According to LDA (VWN), Ca1 In2 S4 [I422] has a calculated E$_{g}$ (direct) of 2.021 eV. When Ca1 In2 S4 (Fd-3m) is measured, the band gap is 1.98 eV.
At the GW (G₀W₀@HSE06) level, Cl1 Co1 Te1 [C2/m] shows a calculated E$_{g}$ (direct) of 2.266 eV.
According to hybrid DFT (HSE06), Bi1 In1 O3 [Pnma] has a calculated E$_{g}$ (direct) of 3.812 eV.
According to hybrid DFT (HSE06), Fe1 O1 Se1 [P2$_{1}$/c] (biaxial ε$_{∥}$ = -2.4%, (100) plane) has a calculated E$_{g}$ (direct) of 3.024 eV, a ΔE vs. the undeformed cell of 16.87 meV per atom and an average in-plane stress (tensile positive) of -9.549 GPa.
According to SCAN, Ba2 Ga1 O6 Ta1 [Fm-3m] has a calculated E$_{g}$ (direct) of 4.416 eV.
At the hybrid DFT (HSE06) level, C6Cl4S6Os2 [C2/m] (at 2 GPa) shows a calculated E$_{g}$ (direct) of 2.799 eV.
At the AM05 level, SrMgO4 [C2] (+0.5% biaxial strain in the (100) plane) shows a calculated E$_{g}$ (direct) of 3.378 eV.
According to DFT (LDA), Al6 S1 Se3 Te2 [P3m1] has a calculated E$_{g}$ (direct) of 1.436 eV.
At the HSE06+D3(BJ) level, WTi2S2Se4 [P3m1] shows a calculated E$_{g}$ (direct) of 1.253 eV.
According to DFT-PBEsol, CdHgZn3Se5 [Imm2] (+3% biaxial strain in the (001) plane, other dimensions held) has a calculated E$_{g}$ (direct) of 0.290 eV.
At the DSH level, C$_{12}$H$_{24}$N$_{2}$Se$_{2}$ [P-1] shows a calculated E$_{g}$ (direct) of 4.139 eV.
At the QSGW level, S [C2/m] shows a calculated E$_{g}$ (direct) of 2.433 eV.
According to HSE06+D3(BJ), C$_{22}$H$_{12}$O$_{2}$ [P1] has a calculated E$_{g}$ (direct) of 2.034 eV and a hole effective mass (harmonic mean over directions) of 3.340 m_0.
At the HSEsol level, ordered Hf$_{0.125}$Ti$_{0.875}$O$_{2}$ [P1] (ε_[001] = +2%, uniaxial) shows a calculated E$_{g}$ (direct) of 3.881 eV.
At the hybrid DFT (HSE06) level, O8 P2 Sr1 Ti1 [P-3m1] shows a calculated E$_{g}$ (direct) of 4.096 eV.
According to TASK, Li2AgAsSeS3 [Cm] (-2.4% biaxial strain in the (100) plane) has a calculated E$_{g}$ (direct) of 2.368 eV.
At the DFT (r2SCAN) level, monoclinic AgCNS (ε_[100] = +1.5%, uniaxial) shows a calculated E$_{g}$ (direct) of 2.972 eV.
At the CAM-B3LYP level, Bi2 Se3 [Pccn] shows a calculated E$_{g}$ (direct) of 4.286 eV. Experimentally, Bi2 Se3 (tetradymite, R-3m) has a band gap of 0.27 eV (298 K).
According to DFT (r2SCAN), C14H14Cl2N2OZn [P-1] has a calculated E$_{g}$ (direct) of 2.072 eV.
At the DFT-PBEsol level, ordered Ga$_{0.2}$In$_{0.6}$Al$_{0.2}$N [R3m] (-2.25% [11-20] uniaxial strain, lateral dimensions fixed) (remark: doubtful: the gap is so narrow that the bands may be crossed or inverted) shows a calculated E$_{g}$ (direct) of 0.043 eV.
According to DFT-PBEsol, Cd2 Mg1 S1 Se2 [Cmc2$_{1}$] has a calculated E$_{g}$ (direct) of 1.367 eV.
At the hybrid DFT (HSE06) level, Bi2 O6 W1 [Aea2] (biaxial ε$_{∥}$ = -3%, (001) plane) shows a calculated E$_{g}$ (direct) of 3.329 eV, a ΔE vs. the undeformed cell of 15.36 meV per atom and an average in-plane stress (tensile positive) of -6.066 GPa.
At the hybrid DFT (HSE06) level, ordered Mg$_{0.2}$Zn$_{0.8}$S$_{0.2}$Te$_{0.8}$ [I-4m2] shows a calculated E$_{g}$ (direct) of 2.296 eV.
According to DFT (r2SCAN), ordered GeHf$_{0.5}$Zr$_{0.5}$O$_{3}$ [Pm] has a calculated E$_{g}$ (direct) of 3.952 eV.